Computed values

With r²SCAN on r²SCAN+rVV10 geometries, we obtain for an O atom (in CHO2; bonded to C, and to In of the surface; one of 2 alike) of reacted HCOOH (split into CHO2 (on In) and H (on O)) on bare bixbyite In2O3(111) (coverage 0.56 per nm²) (remark: other products may be lower) an initial-state Bader charge of O (no core hole) of -1.27 e, a QTAIM charge of O in the presence of the core hole, including the hole's charge of -0.73 e, a Bader electrons gained by the adsorbate upon core-hole creation (overestimates the charge transfer) of 0.20 and a spread of initial-state O 1s binding-energy shifts over like sites (maximum minus minimum) of 0.05 eV. With HSE06 on r²SCAN geometries, we obtain for mode I cleavage on (110) in AlN (F-43m) (cut between atomic planes 1.54 Å apart, with Al and N outermost on both sides) (remark: not checked against measurements) a relaxed W_sep (1×1 cell, total for the two surfaces) of 4.89 J/m^2. With HSE06 ΔSCF on r²SCAN+rVV10 geometries, we obtain for a Cl atom (bonded to Ga of the surface) of reacted Cl2 (split into Cl (on N) and Cl (on Ga)) on bare GaN(10-10) (coverage 1.01 per nm²) (remark: not checked against measurements; other products may be lower) a BE(Cl 2p3/2) − BE(Cl 2p3/2, Cl bonded to Cl in Cl2 gas) of -4.54 eV. Calculations on Ru(tmm)(CO)3 adsorbed on Ru(10-15) precovered with 11.8 H per nm² (1.69 nm² cell, tmm: trimethylenemethane) with rev-vdW-DF2 (remark: a ligand is bound by another atom than usual) yield a minimum Ru-Ru bond length between adsorbate and surface of 2.69 Å, a shortest C-Ru distance (adsorbate C, surface Ru) of 2.07 Å, a shortest O-Ru distance (adsorbate O, surface Ru) of 2.23 Å, a longest ruthenium-carbon bond length in the adsorbate of 2.19 Å, a C–C bond distance in the adsorbate of 1.45 Å and a longest carbon-oxygen bond length in the adsorbate of 1.25 Å. Calculations on a polar Pca2_1 Hf0.5Zr0.5O2(001) slab between the V faces of two VN(111) electrodes shorted together (8 cation planes thick, ordered alloy, rock-salt VN strained to fit the film, abrupt single-domain model, polarization counted from cubic fluorite, polarized from bottom to top, with one O moved from the film's outermost layer into the electrode at the top interface, one per 79 Å², neutral cell) with r²SCAN+rVV10 (remark: not checked against measurements; an electrode reconstructed; the vacancy moved or changed its form; the defect may be spread over several sites) yield a defect-induced Bader electron gain of the bottom electrode's own atoms of 0.02, a ΔNe (Bader, defect to top electrode's own atoms) of 0.15, an AIM charge of the moved O of -1.33 e and a depth of the moved O beyond the electrode's first metal plane of 1.16 Å. With harmonic transition-state theory on r²SCAN+rVV10//rev-vdW-DF2, we obtain for the elementary step CH3CH2I* → CH2CH2I* + H* on EtCp-covered Mo(110) (2.3 EtCp nm⁻²) (1.75 nm² cell) (remark: the same calculation in rev-vdW-DF2 missed its lab check on clean surfaces' barriers; the path may rise further; only an estimate, as no saddle converged; may be too fast, as any rise to the separated fragments isn't counted; a reactant or product has no intact minimum; further bonds break past the saddle) a log10 of the forward rate constant in s⁻¹ at 200 °C of 8.9, a log10 of the forward rate constant in s⁻¹ at 300 °C of 9.4 and a log10 of the forward rate constant in s⁻¹ at 400 °C of 9.8. Calculations on a freestanding (-111)-oriented monoclinic HfO2 (P21/c) thin film with a thickness of 6 cation layers (2×1 cell, bare, doped with 2 Y for Hf and 1 O vacancy per 87 Å² cell, dopants in the outermost cation layer) with PBEsol on r²SCAN+rVV10 geometries (remark: the same calculation in r2SCAN+rVV10 missed its lab check) yield an yttrium segregation energy with respect to the slab center (negative values favor segregation) of -1.187 eV per Y. Calculations on Al3Sc (Pm-3m) (L12 structure, in biaxial tension in (110), equal strains in the plane, free along its normal) with DFT (PBEsol) (remark: past the first instability in r2SCAN) yield a mean in-plane Cauchy stress at a biaxial strain of 26% of 15.3 GPa. Calculations on the reactant complex of the gas-phase abstraction Co(tmeda)Cl2 + Cl → Co(CH3N(CH3)CH2CHN(CH3)CH3)Cl2 + HCl (triplet; tmeda: tetramethylethylenediamine) with ωB97X-D3(BJ) yield a length of the C–H bond that is cleaved in the reaction of 1.10 Å, a Mayer bond order of the C–H bond broken in the reaction of 0.90, a r(Cl–H) for the bond made in the reaction of 2.62 Å and a MBO of the Cl–H bond that forms in the reaction of 0.03. Calculations on the reactant complex of the gas-phase reaction Mo(N(CH3)2)4 + Si(OH)(NH2)3 → Mo(OSi(NH2)3)(N(CH3)2)3 + HN(CH3)2 (singlet; second reactant: a molecular model of a silanol on nitride; surface modeled: silicon nitride) with r²SCAN-D4//ωB97X-D3(BJ) (remark: not checked against measurements; spin-contaminated) yield a ΔH(298 K) relative to separated reactants of -35.6 kJ/mol. Calculations on a C atom (bonded to 3 H and O) of intact adsorbed MeOH on hydroxylated α-Al2O3(1-102) surface with 4.1 terminal and 4.1 bridging OH groups per nm² (coverage 0.82 per nm²) with r²SCAN on r²SCAN+rVV10 geometries yield an initial-state Bader charge of C (no core hole) of 0.46 e, a QTAIM charge of C in the presence of the core hole, including the hole's charge of -0.62 e and a Bader electrons gained by the adsorbate upon core-hole creation (overestimates the charge transfer) of 0.13. With HISS, we obtain for O vacancy with added Cl near the amorphous ZrO2/amorphous Al2O3 interface (0.1 Å into the amorphous Al2O3 from interface 1) (remark: one site in one model; the glass itself may hold the carrier; the same calculation in HSE06 missed its lab check) a (0/-1) charge transition level above the VBM of amorphous ZrO2 of 5.73 eV.